DFT results

TaW (P4/nmm), (001) surface by r2SCAN meta-GGA → specific surface energy 3.45 J/m^2
La2Sn2O7 (No. 227), wavelength: 213, thickness: 1200, diameter: 40, bias: 3, gap: HSE06, bands: semilocal by a photodiode's simulation (drift-diffusion, with HSE06's gap and AMSET on r²SCAN's bands) → photodiode cut-off frequency 11.07 GHz, quantum efficiency at a wavelength of 213 nm 100 %, efficiency-bandwidth product 11.07 GHz, photodiode saturation current density 2047.5 A/cm²
La2MgS3 (No. 164) by r²SCAN+rVV10 → cell volume per atom 22.8 Å³ per atom
Y6Al2BC (No. 225) by r2SCAN meta-GGA → E_form -0.36 eV atom⁻¹